First-principles data

With LAK on r²SCAN geometries, we obtain for an O atom (bonded to 2 Ga and 2 Zn; to 2 Ga and 1 Zn without the defect; 3.43 Å from the defect) at interstitial H (charge -1; as a hydroxyl; nearest metals Ga at 2.4 Å, Zn at 2.5 Å, In at 2.5 Å, Zn at 3.0 Å and In at 3.0 Å) in amorphous InGaZnO4 of low density (4.75 g/cm³) (remark: such values missed their lab check; a learned potential made the glass; it may ionize in a larger cell; metals trap two of the electrons, and in HSE06 such forms are almost never as stable as charge +1) a quadrupole coupling C_Q of ¹⁷O of -2.59 MHz.